At the PBE0-D3(BJ) level, the gas-phase reaction Al(N(CH3)2)2(iPr-amd) → AlH(N(CH3)2)(iPr-amd) + CH3NCH2 (iPr-amd: N,N'-diisopropylacetamidinate) (remark: the same calculation in ωB97M-V missed its lab check on main-group barriers) shows an activation enthalpy at 298 K (one step) of 213.5 kJ/mol and an activation entropy at 298 K and 1 bar (one step) of -17 J/(mol K). According to r2SCAN, non-polar orthorhombic (Pbcn) HfO2 with Gd on 3.12% of the cation sites, Sc on 3.12% of the cation sites and compensating vacancies on 1.56% of the O sites (stress-free, one quasi-random Hf30GdScO63 cell) (remark: not checked against measurements; 4f levels left out) has a calculated band gap (counting any defect levels) of 3.9 eV. At the r2SCAN level, interfacial Si in the Rh(111)/N-TiN(111) coincidence interface (N-terminated TiN) (solute coverage 1 atom per 1.00 nm², 16:13 coincidence cell, 13.9° rotation, TiN strained -0.4% and -0.4%) (remark: this method missed its lab check; an idealized interface, with no sites tried inside the TiN; the host has moments that may be an artifact) shows a Rice-Wang change in the work of separation per solute atom (negative if embrittling) (solute on the TiN fracture surface) of 0.02 eV and a change in the work of separation per area (solute on the TiN fracture surface) of 0.00 J/m². At the RPBE + dilute-defect thermodynamics level, Si on Y's site in YSi (space group Cmcm) (lowest such form found) (remark: not checked against measurements) shows an effective (Arrhenius) formation energy at 300 °C (stoichiometric crystal) of 2.49 eV, an effective (Arrhenius) formation energy at 300 °C (0.2 at.% excess Si) of -0.02 eV and an effective (Arrhenius) formation energy at 300 °C (0.2 at.% excess Y) of 6.33 eV. According to LAK ΔSCF on r2SCAN geometries, an In atom (with a share of the trapped electrons; neighbours O at 2.10, 2.14, 2.17 and 2.38 Å; nearest metal In at 2.80 Å; 2.7 Å from the defect) at interstitial H (charge -1; as a hydroxyl; nearest metals Zn at 2.2 Å, Ga at 2.4 Å, Ga at 2.6 Å, In at 2.7 Å and Ga at 3.1 Å) in am-InGaZnO<sub>4</sub> (remark: not checked against measurements; a learned potential made the glass; the structure isn't a minimum in HSE06; metals trap two of the electrons, and in HSE06 such forms are almost never as stable as charge +1; includes a lasting rearrangement of the glass; without the cell's charged background, about 0.2 eV higher per unit of positive charge) has a core-level In 3d binding-energy shift (relative to its element's mean in the defect-free film) of -0.41 eV. At the ωB97X-D3(BJ) level, gaseous Nb(CH3O)4(SiH3) shows a dipole moment of 2.22 D. According to r2SCAN, Ta in fcc Ir at the Σ = 11 symmetric tilt boundary, GB plane (113), rotation axis [1-10] (1 solute atom per 0.86 nm²) (remark: only its sign was checked against measurements) has a Rice-Wang change in the work of separation per solute atom (negative if embrittling) (solute left where the cleavage finds it) of 0.70 eV and a change in the work of separation per area (solute left where the cleavage finds it) of 0.13 J/m². At the LDA on r2SCAN+rVV10 geometries level, a free-standing (011) film of 8 cation layers cut from antipolar orthorhombic (Pbca) HfO2 (indexed on a 10.0 × 5.2 × 5.0 Å cell, with 3 H2O taken up on each face per 72 Å² cell) (remark: not checked against measurements; sensitive to the arrangement of H) shows a magnitude of the difference between its faces' vacuum levels of 0.01 eV.